Relaxed structures from a DFT study of interstitial Na at the threading screw (c-type) dislocation in AlN (P63mc)

They can include metastable forms and reference structures, such as a clean host or a free molecule. Learned potentials proposed many of the starting structures, and made any amorphous part.

The defect in the dipole's cell (Al336N336Na, charge +1), relaxed in r2SCAN:
673
Lattice="17.0646 -18.8737 2.4891 20.2065 18.8737 -2.4891 0 0 9.9566" pbc="T T T"
N 26.63 11.696 -1.432
N 15.836 14.305 -1.354
N 17.373 11.661 -1.344
N 23.535 11.709 -1.251
N 20.444 11.701 -1.221
N 18.887 14.417 -1.136
N 21.985 14.416 -1.078
Al 14.222 9.868 -1.017
Al 26.655 9.893 -0.886
Al 15.795 7.211 -0.817
Al 17.348 9.869 -0.769
Al 15.795 12.511 -0.836
N 20.42 17.125 -0.847
Al 25.09 7.215 -0.743
Al 20.443 9.891 -0.66
Al 23.545 9.902 -0.698
Al 25.105 12.588 -0.693
Al 18.894 7.185 -0.639
Al 21.995 7.196 -0.612
Al 18.888 12.588 -0.646
Al 21.994 12.594 -0.594
Al 17.321 15.287 -0.576
Al 17.342 4.499 -0.54
Al 23.561 4.5 -0.489
Al 20.445 4.499 -0.441
Al 20.437 15.289 -0.429
Al 18.894 1.81 -0.201
Al 21.99 1.815 -0.166
Al 25.135 1.787 -0.221
N 4.918 4.514 -0.123
Al 17.314 -0.877 0.119
Al 20.429 -0.877 0.125
Al 1.814 0.891 0.053
Al 4.899 0.886 0.067
Al 36.002 0.892 0.088
N 7.98 4.614 0.09
Al 14.12 -0.919 0.209
Al 23.525 -0.872 0.192
Al 7.937 0.926 0.236
Al 32.904 1.08 0.247
N 9.331 2.073 0.163
N 32.825 4.494 0.161
N 27.968 -2.053 0.35
Al 26.548 -0.856 0.419
N 9.594 7.201 0.409
Al 15.769 -3.571 0.506
Al 6.455 3.596 0.468
N 11.062 -4.49 0.594
Al 25.061 -3.593 0.606
N 11.156 4.498 0.59
N 11.148 9.879 0.561
N 29.754 -4.498 0.713
Al 11.059 1.493 0.67
N 29.703 4.44 0.662
Al 12.663 -3.522 0.825
Al 31.304 3.538 0.843
Al 7.975 6.344 0.809
N 12.704 7.194 0.767
Al 26.588 -6.354 0.938
Al 29.671 -1.598 0.875
Al 9.445 3.766 0.878
N 28.18 7.185 0.86
N 14.252 9.882 0.883
N 7.965 -4.477 1.04
Al 28.039 -3.767 1.05
N 12.868 1.955 1.044
N 26.624 9.881 1.014
N 31.487 -1.995 1.073
N 14.276 4.546 1.106
N 15.811 7.2 1.083
N 17.356 9.887 1.128
N 15.803 12.574 1.055
Al 11.125 -6.272 1.17
N 9.55 -1.733 1.205
N 26.612 4.472 1.157
Al 11.112 6.293 1.173
Al 29.765 6.266 1.242
N 25.069 7.193 1.154
N 20.439 9.9 1.24
N 23.529 9.904 1.203
N 25.079 12.603 1.209
Al 9.563 -8.974 1.303
Al 29.724 -6.327 1.292
N 4.885 -4.465 1.325
N 18.894 7.178 1.26
N 21.983 7.19 1.29
Al 12.665 8.98 1.328
N 18.892 12.613 1.254
N 21.984 12.612 1.306
N 17.337 15.327 1.32
N 17.34 4.468 1.359
N 23.525 4.482 1.414
Al 28.214 8.981 1.448
Al 8.005 -6.291 1.537
Al 9.555 -3.613 1.497
N 6.417 -1.768 1.508
N 34.358 -1.709 1.536
N 20.434 4.473 1.461
Al 14.219 11.661 1.477
N 20.435 15.316 1.47
Al 31.329 -3.737 1.639
N 3.331 -1.76 1.638
N 15.764 1.744 1.596
Al 28.147 3.53 1.633
Al 12.7 3.672 1.565
Al 14.232 6.333 1.583
Al 26.65 6.294 1.632
Al 15.785 8.99 1.624
Al 26.643 11.656 1.649
N 28.074 1.652 1.663
N 18.872 1.767 1.7
N 21.966 1.773 1.737
N 25.022 1.769 1.687
Al 25.095 8.989 1.712
Al 17.343 11.669 1.734
Al 15.787 14.349 1.709
Al 17.331 6.289 1.823
Al 18.892 8.98 1.799
Al 21.993 8.993 1.833
Al 23.544 11.69 1.827
Al 6.457 -3.603 1.896
Al 15.769 3.601 1.929
Al 20.439 6.291 1.927
Al 23.543 6.299 1.875
Al 20.439 11.689 1.855
Al 18.877 14.387 1.939
Al 3.344 -3.592 2.048
N 17.305 -0.93 2.014
N 20.431 -0.921 2.027
N 1.797 0.934 1.952
N 4.897 0.934 1.971
N 35.951 0.951 1.977
Al 25.081 3.61 2.005
Al 21.99 14.385 1.999
N 14.095 -0.976 2.13
N 23.545 -0.927 2.102
N 7.938 0.941 2.099
N 32.74 1.048 2.115
Al 18.879 3.599 2.099
Al 21.985 3.605 2.129
Al 7.88 -0.887 2.204
Al 32.779 -0.893 2.184
Al 10.675 -0.731 2.187
Al 14.132 0.944 2.2
Al 20.434 17.077 2.233
N 18.878 -14.361 2.303
N 18.876 -3.605 2.287
N 21.991 -3.605 2.329
Al 1.786 -0.9 2.337
Al 4.885 -0.907 2.31
N 26.624 -0.947 2.329
Al 35.939 -0.89 2.318
N 15.766 -14.342 2.374
N 15.754 -3.613 2.402
Al 17.312 0.91 2.36
Al 20.42 0.914 2.414
Al 23.503 0.921 2.44
Al 26.49 0.907 2.409
N 10.964 0.986 2.425
N 6.47 3.622 2.373
N 17.325 -11.668 2.494
N 20.432 -11.668 2.476
N 18.879 -8.976 2.521
N 17.321 -6.289 2.501
N 20.434 -6.285 2.463
N 25.102 -3.619 2.513
Al 29.163 0.563 2.507
N 23.525 -11.643 2.606
N 15.769 -8.988 2.624
N 21.984 -8.97 2.566
N 23.546 -6.295 2.577
Al 3.358 1.79 2.646
N 14.203 -11.665 2.666
N 14.207 -6.33 2.69
N 12.636 -3.677 2.73
Al 15.743 -1.764 2.744
Al 18.872 -1.775 2.697
Al 21.983 -1.775 2.741
N 29.686 -1.128 2.685
Al 34.429 1.83 2.724
N 9.549 3.692 2.736
N 8.019 6.323 2.708
Al 17.333 -15.274 2.835
Al 20.428 -15.287 2.831
N 25.098 -8.994 2.756
N 26.644 -6.323 2.839
Al 6.434 1.786 2.757
N 31.292 3.68 2.768
N 12.64 -8.981 2.872
Al 20.429 -4.469 2.947
N 28.169 -3.689 2.937
Al 25.072 -1.784 2.905
Al 14.249 -15.237 2.989
Al 18.883 -12.581 3.015
N 11.073 -11.675 2.973
Al 17.329 -4.469 2.983
Al 9.489 1.844 3.034
Al 4.91 4.491 2.953
Al 15.787 -12.564 3.108
Al 21.972 -12.582 3.073
Al 17.338 -9.879 3.136
Al 20.428 -9.877 3.11
Al 18.883 -7.172 3.082
Al 21.972 -7.172 3.124
N 11.078 -6.294 3.071
Al 23.523 -4.48 3.059
N 11.152 6.27 3.073
N 29.732 6.33 3.14
Al 23.51 -9.871 3.236
N 9.527 -8.983 3.202
Al 15.791 -7.19 3.194
N 29.767 -6.307 3.188
Al 14.241 -4.529 3.18
Al 7.975 4.518 3.222
Al 32.902 4.571 3.196
N 12.7 8.962 3.228
Al 12.668 -12.564 3.342
Al 14.229 -9.871 3.309
Al 25.059 -7.203 3.316
Al 12.728 -1.954 3.319
Al 28.121 -1.877 3.286
N 28.183 9.003 3.349
N 7.946 -6.324 3.437
Al 26.573 -4.534 3.372
N 9.414 -3.721 3.367
Al 31.349 2.001 3.425
N 14.255 11.654 3.375
Al 26.624 -9.889 3.491
Al 12.675 -7.188 3.469
N 31.305 -3.597 3.512
N 12.667 3.516 3.462
N 28.074 3.736 3.516
N 14.245 6.265 3.477
N 26.598 6.345 3.53
Al 9.559 7.182 3.48
N 15.805 8.965 3.521
Al 11.116 -9.885 3.605
Al 28.171 -7.211 3.614
N 25.069 9.006 3.611
Al 11.111 9.865 3.642
N 17.371 11.658 3.628
N 26.624 11.681 3.55
N 15.847 14.33 3.59
Al 11.095 -4.503 3.658
Al 11.07 4.487 3.688
Al 29.714 4.568 3.721
N 17.346 6.263 3.721
N 18.905 8.968 3.697
N 21.989 8.988 3.734
N 23.535 11.708 3.727
Al 9.559 -7.2 3.822
Al 29.7 -4.544 3.802
N 6.416 -3.572 3.805
N 10.96 -1.379 3.791
N 15.785 3.559 3.819
N 20.442 6.271 3.826
N 23.527 6.282 3.777
N 20.446 11.694 3.757
N 18.897 14.397 3.845
N 3.325 -3.565 3.948
N 25.06 3.576 3.909
Al 12.656 7.175 3.858
Al 28.199 7.22 3.936
N 21.993 14.412 3.901
N 29.689 1.323 3.978
N 18.885 3.571 3.997
N 21.98 3.574 4.028
Al 14.22 9.856 3.964
N 7.896 -0.867 4.052
N 32.779 -0.824 4.096
N 14.126 0.864 4.115
Al 26.65 9.887 4.096
Al 15.794 12.525 4.118
N 20.448 17.111 4.134
Al 7.957 -4.589 4.155
Al 9.281 -2.052 4.193
Al 31.154 -1.825 4.199
N 1.78 -0.87 4.236
N 4.87 -0.873 4.21
N 35.935 -0.859 4.215
Al 14.195 4.478 4.16
Al 26.585 4.61 4.242
Al 15.773 7.176 4.161
Al 25.08 7.229 4.235
Al 17.34 9.861 4.205
N 17.311 0.877 4.252
N 20.43 0.882 4.312
N 23.527 0.881 4.341
N 26.568 0.876 4.285
Al 12.459 1.761 4.273
Al 27.963 2.065 4.348
Al 18.884 7.179 4.337
Al 20.44 9.887 4.318
Al 23.542 9.905 4.281
Al 18.89 12.575 4.332
Al 25.106 12.589 4.286
Al 4.889 -4.497 4.402
Al 17.313 4.487 4.435
Al 21.989 7.196 4.367
Al 21.995 12.592 4.385
Al 17.331 15.249 4.414
N 3.389 1.819 4.544
Al 20.431 4.496 4.538
Al 23.536 4.507 4.496
Al 20.444 15.28 4.548
Al 6.424 -1.806 4.642
N 15.81 -1.818 4.64
N 18.905 -1.804 4.596
N 22.029 -1.802 4.644
Al 34.358 -1.801 4.605
Al 15.708 1.8 4.615
N 34.503 1.88 4.592
N 20.427 -15.254 4.731
N 17.317 -15.241 4.734
Al 3.337 -1.803 4.722
N 6.52 1.811 4.658
N 20.453 -4.487 4.848
N 25.188 -1.8 4.812
Al 18.863 1.807 4.77
Al 21.977 1.814 4.818
Al 25.065 1.828 4.797
N 14.21 -15.21 4.875
N 18.881 -12.563 4.914
N 17.339 -4.495 4.882
N 9.701 1.852 4.891
N 4.944 4.505 4.855
N 21.986 -12.565 4.973
N 15.77 -12.547 5.006
N 17.335 -9.877 5.035
N 20.439 -9.872 5.011
N 18.89 -7.18 4.982
N 22 -7.177 5.025
N 23.577 -4.489 4.963
Al 1.837 0.894 5.028
Al 36.034 0.908 5.038
Al 17.329 -17.069 5.133
N 23.541 -9.871 5.134
N 15.792 -7.21 5.091
N 14.268 -4.601 5.076
Al 17.353 -0.879 5.087
Al 20.454 -0.877 5.105
Al 4.94 0.883 5.055
N 8.059 4.512 5.112
N 32.947 4.692 5.084
N 12.654 -12.511 5.226
N 14.213 -9.854 5.205
N 25.107 -7.198 5.212
N 12.909 -2.064 5.153
N 28.454 -1.765 5.238
Al 14.306 -0.923 5.235
Al 23.572 -0.867 5.184
Al 8.13 0.92 5.164
Al 33.044 0.955 5.175
N 26.682 -4.505 5.261
N 31.647 2.185 5.298
Al 18.884 -14.379 5.382
N 26.658 -9.897 5.388
N 12.648 -7.188 5.37
Al 18.894 -3.569 5.366
Al 21.997 -3.568 5.407
Al 26.723 -0.825 5.366
N 9.607 7.187 5.377
Al 15.792 -14.36 5.467
N 11.09 -9.866 5.504
N 28.215 -7.22 5.511
Al 20.438 -6.265 5.542
Al 15.795 -3.587 5.468
Al 6.48 3.579 5.463
N 11.146 9.865 5.54
Al 17.343 -11.673 5.574
Al 20.432 -11.676 5.555
Al 18.889 -8.97 5.599
Al 21.978 -8.968 5.647
Al 17.344 -6.273 5.575
N 11.083 -4.489 5.558
Al 25.095 -3.562 5.609
Al 11.175 -1.499 5.646
N 11.177 4.492 5.581
N 29.729 4.585 5.601
Al 23.513 -11.669 5.694
Al 14.24 -11.647 5.735
Al 15.8 -8.983 5.703
N 9.53 -7.187 5.723
Al 23.536 -6.271 5.658
N 29.775 -4.554 5.687
Al 25.076 -8.99 5.835
Al 14.268 -6.334 5.782
Al 29.901 1.545 5.753
Al 9.579 3.519 5.8
Al 31.439 3.949 5.844
Al 8.015 6.287 5.78
N 12.7 7.177 5.754
N 28.167 7.23 5.84
Al 12.677 -8.975 5.948
Al 26.63 -6.304 5.912
Al 12.796 -3.762 5.859
N 14.252 9.858 5.861
Al 11.118 -11.654 6.048
Al 28.197 -3.588 5.975
N 9.363 -1.953 6.006
N 14.265 4.476 6.042
N 26.627 9.916 5.995
N 15.837 12.499 6.017
Al 11.123 -6.289 6.134
N 7.954 -4.542 6.059
N 31.322 -1.893 6.138
N 26.566 4.567 6.116
N 15.805 7.175 6.056
N 25.06 7.226 6.132
N 17.364 9.858 6.103
N 12.681 1.73 6.208
N 28.154 1.947 6.216
Al 11.109 6.271 6.163
Al 29.767 6.361 6.24
N 18.898 7.171 6.237
N 20.441 9.899 6.22
N 23.528 9.918 6.18
N 18.894 12.608 6.236
N 25.087 12.619 6.185
Al 9.564 -8.978 6.278
Al 29.72 -6.34 6.282
N 4.886 -4.462 6.303
N 17.342 4.47 6.337
N 21.985 7.19 6.268
Al 12.665 8.965 6.307
N 21.987 12.617 6.285
N 17.319 15.318 6.331
N 20.443 4.47 6.438
N 23.536 4.476 6.396
Al 28.211 9.017 6.434
Al 14.226 11.636 6.444
N 20.437 15.317 6.448
Al 8 -6.332 6.538
Al 9.534 -3.673 6.526
Al 31.306 -3.727 6.508
N 34.417 -1.792 6.506
N 6.466 -1.741 6.539
N 15.818 1.772 6.518
Al 12.678 3.609 6.496
Al 14.226 6.286 6.537
N 3.353 -1.76 6.623
Al 29.784 -1.058 6.621
Al 28.163 3.744 6.605
Al 26.633 6.348 6.643
Al 15.784 8.969 6.596
Al 26.662 11.699 6.629
N 18.899 1.77 6.671
N 22.009 1.769 6.716
N 25.139 1.756 6.691
Al 25.094 9.016 6.695
Al 17.362 11.63 6.714
Al 15.836 14.222 6.702
Al 17.334 6.286 6.801
Al 18.899 8.969 6.777
Al 21.997 8.995 6.811
Al 20.445 11.689 6.834
Al 23.551 11.702 6.805
Al 6.464 -3.599 6.875
N 1.847 0.931 6.927
N 4.95 0.935 6.95
N 36.067 0.939 6.935
Al 15.776 3.604 6.906
Al 20.444 6.288 6.905
Al 23.548 6.302 6.855
Al 18.885 14.387 6.922
N 17.357 -17.039 7.025
Al 3.351 -3.592 7.03
N 17.351 -0.928 6.993
N 20.463 -0.92 7.005
N 33.168 0.879 7.007
Al 25.113 3.622 7.003
Al 21.997 14.391 6.978
N 14.298 -0.942 7.101
N 23.595 -0.921 7.079
Al 32.863 -0.948 7.059
N 8.152 0.979 7.084
Al 18.888 3.6 7.074
Al 21.998 3.604 7.111
Al 8.101 -0.943 7.152
N 30.371 0.619 7.201
Al 11.582 0.703 7.189
Al 14.367 0.884 7.213
Al 20.432 17.079 7.205
N 18.894 -14.359 7.282
N 18.893 -3.603 7.266
N 22.008 -3.602 7.306
N 26.813 -0.968 7.258
Al 1.807 -0.902 7.315
Al 4.923 -0.905 7.294
Al 35.966 -0.9 7.275
Al 17.355 0.913 7.334
N 15.789 -14.334 7.364
N 20.444 -6.285 7.441
N 15.778 -3.614 7.373
N 11.26 -1.011 7.418
Al 20.451 0.916 7.391
Al 23.571 0.927 7.431
N 6.494 3.619 7.358
N 17.339 -11.661 7.473
N 20.445 -11.671 7.455
N 18.889 -8.975 7.499
N 21.995 -8.977 7.546
N 17.334 -6.288 7.476
N 25.124 -3.6 7.5
Al 26.73 0.976 7.464
Al 31.705 1.96 7.524
N 23.55 -11.674 7.59
N 14.242 -11.604 7.634
N 15.785 -8.968 7.602
N 23.555 -6.29 7.556
Al 3.396 1.79 7.621
N 25.103 -9 7.731
N 14.226 -6.312 7.682
N 12.692 -3.692 7.72
Al 18.902 -1.773 7.679
Al 22.012 -1.77 7.719
Al 6.511 1.769 7.693
Al 34.585 1.797 7.716
N 9.608 3.676 7.705
N 31.353 3.754 7.7
N 8.033 6.333 7.671
Al 17.349 -15.272 7.816
Al 20.445 -15.288 7.809
N 12.649 -8.959 7.849
N 26.655 -6.335 7.802
Al 15.814 -1.779 7.765
Al 14.249 -15.226 7.948
Al 20.442 -4.468 7.926
N 28.224 -3.67 7.867
Al 25.135 -1.745 7.87
Al 4.924 4.484 7.934
Al 18.893 -12.58 7.993
N 11.092 -11.631 7.955
N 11.082 -6.266 8.035
Al 17.344 -4.472 7.958
Al 23.538 -4.471 8.041
Al 12.752 -1.849 8.03
Al 15.797 -12.551 8.078
Al 21.984 -12.591 8.054
Al 17.346 -9.873 8.115
Al 20.436 -9.88 8.089
Al 18.891 -7.172 8.061
Al 21.981 -7.174 8.102
N 11.157 6.293 8.064
N 29.76 6.349 8.133
Al 23.523 -9.889 8.211
N 9.528 -8.954 8.18
Al 15.805 -7.178 8.18
N 29.758 -6.345 8.182
Al 14.271 -4.511 8.207
Al 8.005 4.532 8.151
Al 32.927 4.561 8.224
N 12.703 8.976 8.206
Al 12.728 -12.461 8.331
Al 14.248 -9.835 8.289
Al 25.066 -7.207 8.286
Al 26.603 -4.542 8.298
Al 9.523 1.953 8.289
N 28.184 9.002 8.332
N 14.255 11.664 8.345
Al 12.68 -7.169 8.442
N 7.984 -6.261 8.433
N 31.396 -3.843 8.389
N 9.566 -3.519 8.423
N 12.82 3.718 8.365
N 28.165 3.797 8.402
N 14.285 6.322 8.437
Al 26.623 -9.905 8.467
Al 28.069 -1.944 8.474
N 26.602 6.328 8.534
Al 9.561 7.187 8.464
N 15.814 8.987 8.497
Al 11.122 -9.847 8.585
Al 28.163 -7.229 8.599
Al 11.143 4.504 8.648
N 25.073 9.006 8.592
Al 11.112 9.866 8.621
Al 11.165 -4.487 8.657
Al 29.758 4.555 8.698
N 17.357 6.274 8.703
N 18.909 8.971 8.677
N 21.99 8.99 8.712
Al 9.574 -7.173 8.815
Al 29.716 -4.574 8.755
N 6.444 -3.554 8.767
N 29.884 -1.378 8.784
N 11.284 1.366 8.779
N 15.815 3.573 8.815
N 20.447 6.274 8.804
N 23.53 6.28 8.753
Al 12.674 7.192 8.824
N 3.338 -3.562 8.929
Al 30.884 0.129 8.858
N 25.087 3.569 8.893
Al 28.208 7.206 8.917
N 32.712 -0.867 8.953
N 18.903 3.573 8.973
N 21.992 3.577 9.008
Al 8.035 -4.478 9.115
N 8.106 -0.862 9.066
N 14.344 0.865 9.059
Al 31.515 -2.251 9.21
Al 9.775 -1.76 9.22
N 1.787 -0.872 9.216
N 4.919 -0.871 9.187
N 35.925 -0.857 9.18
N 17.364 0.878 9.232
Al 12.959 2.05 9.19
Al 26.685 4.52 9.205
Al 14.276 4.587 9.159
N 26.574 0.742 9.306
N 20.444 0.882 9.287
N 23.527 0.88 9.318
Al 4.916 -4.482 9.379
Na 28.675 1.778 9.36
N 3.357 1.819 9.519
Al 6.525 -1.797 9.561
N 18.873 -1.803 9.579
N 21.99 -1.808 9.617
Al 34.351 -1.766 9.587
N 31.307 1.734 9.62
N 6.439 1.827 9.588
N 34.451 1.853 9.626
N 20.444 -15.254 9.709
N 17.337 -15.245 9.718
Al 3.363 -1.799 9.692
N 15.733 -1.803 9.666
Al 15.812 1.807 9.657
N 20.434 -4.489 9.826
N 25.08 -1.843 9.764
N 14.225 -15.24 9.855
N 18.884 -12.561 9.893
N 17.312 -4.487 9.861
N 23.541 -4.51 9.939
N 12.548 -1.849 9.888
N 21.99 -12.571 9.954
N 15.774 -12.545 9.978
N 17.327 -9.868 10.015
N 20.434 -9.874 9.989
N 18.878 -7.178 9.962
N 21.986 -7.185 10.001
Al 17.386 -17.075 10.113
N 23.534 -9.88 10.108
N 15.767 -7.18 10.077
N 14.19 -4.503 10.098
N 12.679 -12.515 10.233
N 14.213 -9.848 10.189
N 25.081 -7.23 10.185
N 26.602 -4.611 10.194
N 12.636 -7.175 10.34
Al 18.876 -3.568 10.344
Al 15.802 -14.359 10.429
Al 18.897 -14.377 10.36
N 26.656 -9.895 10.368
Al 21.977 -3.572 10.384
Al 20.434 -11.678 10.533
N 11.095 -9.854 10.483
N 28.206 -7.217 10.501
Al 20.428 -6.267 10.519
Al 17.343 -11.67 10.55
Al 18.884 -8.969 10.577
Al 21.973 -8.973 10.622
Al 17.332 -6.264 10.558
Al 23.52 -6.285 10.632
Al 23.518 -11.674 10.664
Al 14.255 -11.642 10.727
Al 15.792 -8.965 10.684
N 9.533 -7.178 10.711
Al 25.065 -9.006 10.812
Al 14.228 -6.279 10.755
Al 12.678 -8.96 10.928
Al 11.132 -11.642 11.033
N 17.323 -17.049 12.015
